Calculations on TiMnO3 in Pnma, orthorhombic with r²SCAN+U yield a magnetic moment of 0.0 Bohr magnetons per atom.
Calculations on Ir7Tc2C in P3m1, trigonal with r2SCAN meta-GGA yield a calculated density of 19.35 g/cc, an energy relative to competing phases of 132 meV/atom, an E_coh of 7.03 eV/atom and a density of states at the Fermi level of 0.77 per eV per atom.
Calculations on InBF4 in Pnma with r2SCAN meta-GGA yield a calculated VBM–CBM gap of 4.7 eV.
With r²SCAN+rVV10, we obtain for ThAu2Tl2Te4 in C2/m, monoclinic a wavenumber of the lowest optical phonon at the Γ point of 13 cm⁻¹ and a maximum phonon frequency ω_max of 156 cm⁻¹.
Calculations on CsTa2HO5 in I41md with r2SCAN meta-GGA yield a calculated density of 6.76 g/cc, an energy relative to competing phases of 13 meV/atom and an E_coh of 6.27 eV/atom.
Calculations on LiAuI4 in P21/c with r²SCAN+rVV10 yield a conduction-band effective mass of 0.75 m0.
Calculations on Mg2C2AsN3 in C2, monoclinic with optB86b-vdW yield a magnetic moment of 0.0 Bohr magnetons per atom.
Calculations on YOBr in R-3m, rhombohedral with r²SCAN+D4 yield a magnetic moment of 0.0 Bohr magnetons per atom.